a mean-field microkinetic model on rev-vdW-DF2 (worse than guessing on published processes) run on thermal ALD of Ru on Ru(0001) from Ru(Me-amd)2(CO)2, then CH3CH2I, then H2, doses: 10 Pa for 2 s then 100 Pa for 10 s then 100 Pa for 10 s, with 5 s purges, Me-amd: N,N'-dimethylacetamidinate (remark: this model missed its lab check; the model has no sink for the precursor's carbon, so any that stays limits growth; self-limited growth, with solid C favoured) finished: net Ru gain per ALD cycle at a substrate temperature of 200 °C = 0.50 atoms/nm², net Ru gain per ALD cycle at a substrate temperature of 300 °C = 1.2 atoms/nm², net Ru gain per ALD cycle at a substrate temperature of 400 °C = 1.8 atoms/nm²
a mean-field microkinetic model on r2SCAN+rVV10//rev-vdW-DF2 (worse than guessing on published processes) run on Ru(CO)5–purge–SiH2Cl2–purge sequence for thermal atomic layer deposition of RuSi on RuSi(110) (CsCl prototype, Ru/Si surface termination), doses: 10 Pa for 2 s then 100 Pa for 10 s, with 5 s purges (remark: this model missed its lab check; growth from the precursor alone may be false; the model has no sink for the precursor's carbon, so any that stays limits growth; some by-products' volatility is assumed; unlimited, CVD-like growth from an endless supply of gas, off the film's composition, with solid C favoured; not yet steady) finished: net Ru gain per ALD cycle at a substrate temperature of 100 °C = 0.25 atoms/nm², net Si gain per ALD cycle at a substrate temperature of 100 °C = 0.0052 atoms/nm²